DFT results

crystal  theory  remark  result
one Au atom on free-standing pristine monolayer 1H-WS2  RPBE on r²SCAN+rVV10 geometries  not checked against measurements  cross-layer diffusion barrier starting at the landing site 7.98 eV
Pt adatom on free-standing monovacancy graphene (one C atom missing)  HSE06+rVV10 on r²SCAN+rVV10 geometries  not checked against measurements; leaving the opening costs more  cross-layer diffusion barrier starting at the landing site 3.33 eV
single gallium adatom on suspended monolayer HfS2 (1T polytype) without defects  rev-vdW-DF2 on r²SCAN+rVV10 geometries  not checked against measurements; may not be converged  cross-layer diffusion barrier starting at the landing site 4.18 eV
one Cr atom on a substrate-free 1H-WS2 single layer with an isolated S vacancy in the upper atomic plane of S  rev-vdW-DF2 on r²SCAN+rVV10 geometries  not checked against measurements; assumes that the spin changes freely  Ea for penetration of the sheet from above, from the landing site 3.74 eV; through-layer migration barrier for an atom landing on the lower face, relative to its landing site 2.41 eV
one Li atom on a substrate-free 1H-WSe2 single layer with an isolated Se vacancy in the upper atomic plane of Se  RPBE on r²SCAN+rVV10 geometries  not checked against measurements; the path crosses beside the opening  Ea for penetration of the sheet from above, from the landing site 3.78 eV; through-layer migration barrier for an atom landing on the lower face, relative to its landing site 3.26 eV
single iridium adatom on suspended monolayer HfSe2 (1T polytype) without defects  HSE06+rVV10 on r²SCAN+rVV10 geometries  not checked against measurements  cross-layer diffusion barrier starting at the landing site 1.22 eV
Sb single atom on a free-standing 1H-WSe2 monolayer with a single O-for-Se substitution in the top Se layer  r²SCAN+rVV10  not checked against measurements; assumes that the spin changes freely  Ea for penetration of the sheet from above, from the landing site 5.31 eV; through-layer migration barrier for an atom landing on the lower face, relative to its landing site 5.16 eV
one In atom on free-standing graphene bearing a double vacancy with 4 rim substitutions alternating between N and O  HSE06+rVV10 on r²SCAN+rVV10 geometries  not checked against measurements  cross-layer diffusion barrier starting at the landing site 2.48 eV
one Sb atom on free-standing monolayer 1H-MoTe2 with two Te vacancies, one in each face and as close as they can be  RPBE on r²SCAN+rVV10 geometries  not checked against measurements; leaving the opening costs more  cross-layer diffusion barrier starting at the landing site 0.43 eV
single Rh atom on freestanding 1T-HfSe2 monolayer with two Se vacancies at nearest sites on opposite faces  r²SCAN+rVV10  not checked against measurements; the empty opening is metastable; assumes that the spin changes freely; leaving the opening costs more  cross-layer diffusion barrier starting at the landing site 1.32 eV
isolated Rh atom on defective free-standing ML 1T-SnS2 (one V_S, upper S sublayer)  rev-vdW-DF2 on r²SCAN+rVV10 geometries  not checked against measurements; a trap on the path costs more to leave; from below, a trap on the path costs more to leave  Ea for penetration of the sheet from above, from the landing site 1.43 eV; through-layer migration barrier for an atom landing on the lower face, relative to its landing site 1.50 eV
single Ga atom on a pristine graphene monolayer without a substrate  rev-vdW-DF2 on r²SCAN+rVV10 geometries  not checked against measurements  cross-layer diffusion barrier starting at the landing site 9.78 eV